First-principles data

Within ωB97M-V/SMD//B3LYP-D4 with no outer waters, [Cu(SO$_3$)(H$_2$O)$_3$] in water (square pyramidal, doublet, ligand bound by 2 O; ligand, in any protonation state: sulfite) is found to have a lowest Wiberg bond order from Cu to the ligand's O of 0.29, a highest Wiberg bond order from Cu to the ligand's O of 0.30, a lowest Cu–OH2 Wiberg bond index of 0.06 and a max Wiberg BO for Cu–aqua bonds of 0.14.